Calculated properties

GGA-PBE run on Ba2Ca3Sb3 (#193) finished: total magnetic moment per atom = 0.00 μB per atom
GGA-PBE run on ZrTiCu (#63) finished: heat of formation = -0.08 eV/atom
r²SCAN run on BaInO2Cl (P63/mmc) finished: density = 4.65 g/cm^3, E_coh = 4.29 eV/atom
r2SCAN+rVV10 run on RbReBr5 (#12) (remark: the magnetic order is undecided) finished: total magnetic moment per atom = 0.43 μB per atom
r2SCAN+U run on NaFePdF6 (P312) finished: max. atomic moment = 4.10 Bohr magnetons, magnetization = 0.00 T, energy change from FM to the most stable non-FM ordering = -1 meV per magnetic atom
r2SCAN+rVV10 run on PdCl3 (C2/c) finished: density = 3.99 g/cm^3, E_coh = 2.67 eV/atom
r2SCAN+U run on Rb2MgCrF6 (Cmmm) finished: max. atomic moment = 3.12 Bohr magnetons, magnetization = 0.00 T, energy change from FM to the most stable non-FM ordering = -2 meV per magnetic atom
GGA-PBE run on silver indium diselenide (#166) finished: total magnetic moment per atom = 0.00 μB per atom